Calculated properties

gallium nitride, As<sub>N</sub>–F<sub>N</sub> pair, M<sub>tot</sub> = 0 μ_B at q = +2, M<sub>tot</sub> = 1 μ_B at q = +1, metastable state at q = +2 by DD-r2SCAN (remark: one charge is never the lowest (negative U); one vibration describes it poorly; from an extrapolated curve; such values missed their lab check) → Huang–Rhys factor on the q = +1 potential energy surface, starting from the q = +2 structure 46
α-quartz silica (space group P3<sub>2</sub>21, no. 154), F<sub>O</sub>–Hf<sub>Si</sub> pair, M<sub>tot</sub> = 1 μ_B at q = 0, M<sub>tot</sub> = 0 μ_B at q = -1, metastable state at q = 0 by DFT (r2SCAN) (remark: one charge is never the lowest (negative U); it has rearranged away from the named sites; one vibration describes it poorly; such values missed their lab check) → Huang–Rhys factor on the q = 0 potential energy surface, starting from the q = -1 structure 47, ħΩ (charge 0, 0/-1 configuration coordinate) 34 meV, Huang–Rhys factor on the q = -1 potential energy surface, starting from the q = 0 structure 130, ħΩ (charge -1, 0/-1 configuration coordinate) 20 meV, photoluminescence linewidth at 0 K for recombination of a valence-band hole with the defect in charge state -1 0.53 eV
monoclinic ZrO2 (space group P21/c), As on Zr's site, net spin 0 μB at charge +1 and 1 μB at charge 0 by hybrid DFT (HSE06) (remark: one charge is never the lowest (negative U); one vibration describes it poorly; such values missed their lab check) → Huang–Rhys factor on the q = +1 potential energy surface, starting from the q = 0 structure 45, ħΩ (charge +1, +1/0 configuration coordinate) 43 meV, Huang–Rhys factor on the q = 0 potential energy surface, starting from the q = +1 structure 66, ħΩ (charge 0, +1/0 configuration coordinate) 28 meV
zinc-blende GaAs (space group F-43m), Se on As's site next to a vacancy of As, net spin 1 μB at charge +1 and 0 μB at charge 0 by DD-r2SCAN (remark: one charge is never the lowest (negative U); one vibration describes it poorly; from an extrapolated curve; such values missed their lab check) → Huang–Rhys factor on the q = +1 potential energy surface, starting from the q = 0 structure 52
hexagonal lanthanum oxide, point defect C<sub>La</sub>, M<sub>tot</sub> = 1 μ_B at q = -2, M<sub>tot</sub> = 2 μ_B at q = -3, metastable state at q = -2 by HISS (remark: one charge is never the lowest (negative U); the same atoms are lower as another defect; one vibration describes it poorly; such values missed their lab check) → Huang–Rhys factor on the q = -2 potential energy surface, starting from the q = -3 structure 41, ħΩ (charge -2, -2/-3 configuration coordinate) 30 meV, Huang–Rhys factor on the q = -3 potential energy surface, starting from the q = -2 structure 31, ħΩ (charge -3, -2/-3 configuration coordinate) 39 meV